Simulation summary

According to r²SCAN, Zn solute at the Σ11 (332)/[11̄0] symmetrical tilt grain boundary of bcc Mo (on a Mo site at a distance of 2.5 Å from the grain boundary plane, 1 solute atom per 0.93 nm² of boundary) (remark: this method missed its lab check) has an energy change on moving the solute from a substitutional site in bulk Mo to the segregation site of -0.25 eV.